Calculated properties

With r²SCAN+rVV10, we obtain for Ba$_{3}$BiN$_{2}$ (Cmcm) a hull distance of 87 meV atom⁻¹, an atomization energy per atom of 4.04 eV per atom, a crystal density of 5.89 g cm⁻³ and an E$_{form}$ (SOC) of -0.890 eV per atom. In experiments on SiO2 (quartz (amethyst), P3121), the size of the birefringence is 0.009 (single crystal). In experiments on SiO2 (α-cristobalite), the refractive index is 1.484 (single value). In experiments on SiO2 (α-quartz, P3121), the electronic permittivity is 2.4. Calculations on low tridymite (silicon dioxide) (Cc) with r²SCAN shifted to the HSE06 gap yield a RI (long-wavelength limit) of 1.46, an electronic dielectric constant of 2.12, an optical constant n at 589 nm of 1.46, a double refraction at long wavelengths of 0.003, a birefringence at 589 nm of 0.003 and a constringence of 90. With r2SCAN meta-GGA, we obtain for CaFeCuC (P4/nmm) an absorption cross section per particle volume (C$_{abs}$/V) for a small sphere immersed in water, 400 to 700 nm of 21 μm²/μm³ and an absorption cross section per particle volume (C$_{abs}$/V) for a small sphere immersed in water, 700 to 1350 nm of 6.9 μm²/μm³. With r2SCAN meta-GGA, we obtain for La$_{4}$RhSn$_{2}$ (P2$_{1}$/m) a magnetic moment of 0.05 Bohr magnetons per atom. With r2SCAN meta-GGA, we obtain for NiAsS (P213) a 3d-projected electron count per Ni site in the occupied bands of 8.7, a centre of gravity of the occupied Ni 3d states with respect to the Fermi energy of -2.70 eV, a 4s-projected electron count per As site in the occupied bands of 1.8, a centre of gravity of the occupied As 4s states with respect to the Fermi energy of -11.28 eV, a 4p-projected electron count per As site in the occupied bands of 3.2 and a centre of gravity of the occupied As 4p states with respect to the Fermi energy of -4.33 eV. With r²SCAN+U+rVV10, we obtain for KTl$_{2}$CuCl$_{5}$ (I4cm) a normalized first moment of the occupied Cu 3d projected density of states about the VBM of -3.69 eV, a 3p-projected electron count per Cl site in the occupied bands of 5.5 and a normalized first moment of the occupied Cl 3p projected density of states about the VBM of -2.22 eV. With r²SCAN+rVV10, we obtain for Rb2TaBr4F2 (C2/m) a magnitude of the spin contribution to the tantalum magnetic moment in the presence of SOC of 0.32 Bohr magnetons. Calculations on Cs$_{2}$RbUSe$_{4}$ (P2/m) with r²SCAN+rVV10 yield a ΔE to next VB (same spin) of 0.18 eV. Calculations on Ba$_{3}$SbO$_{6}$ (R$\bar{3}$) with r2SCAN meta-GGA yield a mean atomic spin moment of oxygen including its induced spin density of 0.17 Bohr magnetons. With r2SCAN meta-GGA, we obtain for RbC$_{2}$N$_{7}$O$_{6}$ (P$\bar{1}$) an elastic constant C$_{24}$ of 0.8 GPa, an elastic constant C$_{25}$ of -1.0 GPa, an elastic constant C$_{26}$ of -0.3 GPa, an elastic constant C$_{34}$ of -1.4 GPa, an elastic constant C$_{35}$ of 0.0 GPa and an elastic constant C$_{36}$ of -1.5 GPa. Calculations on TiSbS$_{2}$ (R$\bar{3}$m) with r2SCAN meta-GGA yield a spectral width of the hyperbolic regime of 0.02 eV and an average interband contribution to Im(ε) in the 800–2500 nm range of 22. Calculations on C$_{8}$H$_{16}$N$_{2}$O$_{8}$S$_{2}$ (P2$_{1}$/c) with r²SCAN+rVV10 yield a 2p-projected electron count per C site in the occupied bands of 2.8, a normalized first moment of the occupied C 2p projected density of states about the VBM of -4.55 eV, a 1s-projected electron count per H site in the occupied bands of 0.6, a normalized first moment of the occupied H 1s projected density of states about the VBM of -5.07 eV, a 2p-projected electron count per O site in the occupied bands of 4.9 and a normalized first moment of the occupied O 2p projected density of states about the VBM of -2.97 eV. Calculations on Tl2SbCl5 (C2) with r²SCAN+rVV10 yield a computed lowest direct energy gap with spin–orbit effects of 2.49 eV. Calculations on BaSr$_{4}$ (R$\bar{3}$m) with r2SCAN meta-GGA yield a bulk resistivity times mean free path along the axis where the product is largest of 98.5 ×10⁻¹⁶ Ω m². Calculations on C$_{11}$H$_{10}$Cl$_{2}$N$_{2}$NiO (P$\bar{1}$) with r²SCAN+rVV10 yield an O quadrupolar coupling magnitude of 8.25 MHz and a max. NQR freq. (O) of 2.47 MHz. With r2SCAN meta-GGA, we obtain for ScPuS$_{3}$ (Pnma) a d$_{NN}$(Sc–S) of 2.55 Å and a d$_{NN}$(Pu–S) of 2.79 Å.